Calculated properties

[r²SCAN+rVV10 with HSE06 band edges] SrS(100) [Fm-3m] deposited on MgO(100) [Fm-3m]: ΔEv (SrS relative to MgO) = 0.892 eV, ΔEc (SrS relative to MgO) = -2.38 eV
[r²SCAN+rVV10 with HSE06 band edges] Tm2O2S(0001) [P-3m1] deposited on Te2O5(10-1) [P21] (remark: 4f levels left out): ΔEv (Tm2O2S relative to Te2O5) = 1.78 eV, ΔEc (Tm2O2S relative to Te2O5) = 2.58 eV
[r²SCAN+rVV10 with HSE06 band edges] BaSiO3(001) [P212121] deposited on GaP(100) [F-43m]: ΔEv (BaSiO3 relative to GaP) = -3.22 eV, ΔEc (BaSiO3 relative to GaP) = 1.03 eV
[r²SCAN+rVV10 with HSE06 band edges] AlP(110) [F-43m] deposited on Ge(110) [Fd-3m], coincidence cell 3: ΔEv (AlP relative to Ge) = -1.88 eV, ΔEc (AlP relative to Ge) = -0.283 eV
[r²SCAN+rVV10 with HSE06 band edges] Pm-3m RbMnF3(111) on 6H SiC(0001)B: ΔEv (RbMnF3 relative to SiC) = -0.466 eV, ΔEc (RbMnF3 relative to SiC) = 2.11 eV
[r²SCAN+rVV10 with HSE06 band edges] KAs(001) [P212121] deposited on CuGaSe2(110) [I-42d]: ΔEv (KAs relative to CuGaSe2) = 1.11 eV, ΔEc (KAs relative to CuGaSe2) = 1.09 eV
[r²SCAN+rVV10 with HSE06 band edges] Pr2O3(0001) [P-3m1] deposited on SnO2(100) [P42/mnm], coincidence cell 3 (remark: 4f levels left out): ΔEv (Pr2O3 relative to SnO2) = 0.539 eV, ΔEc (Pr2O3 relative to SnO2) = 2.88 eV
[r²SCAN+rVV10 with HSE06 band edges] AlGaN2(010) [Pmc21] [wurtzite (10-10)] deposited on AlF3(01-12) [R-3c]: ΔEv (AlGaN2 relative to AlF3) = 4.39 eV, ΔEc (AlGaN2 relative to AlF3) = -1.97 eV
[r²SCAN+rVV10 with HSE06 band edges] BN(0001) [P63/mmc] deposited on IrF3(0001) [R-3c]: ΔEv (BN relative to IrF3) = -0.592 eV, ΔEc (BN relative to IrF3) = 1.69 eV
[r²SCAN+rVV10 with HSE06 band edges] I-43d Th3P4(110) on I-42d CuAlTe2(110): ΔEv (Th3P4 relative to CuAlTe2) = -0.103 eV, ΔEc (Th3P4 relative to CuAlTe2) = -1.67 eV
[r²SCAN+rVV10 with HSE06 band edges] ZnSnF6(01-12) [R-3] deposited on Al2O3(11-23) [R-3c]: ΔEv (ZnSnF6 relative to Al2O3) = -4.17 eV, ΔEc (ZnSnF6 relative to Al2O3) = -6.04 eV
[r²SCAN+rVV10 with HSE06 band edges] R-3m GeSb2Te4(0001) on C2/c BiVO4(010): ΔEv (GeSb2Te4 relative to BiVO4) = 2.78 eV, ΔEc (GeSb2Te4 relative to BiVO4) = -0.133 eV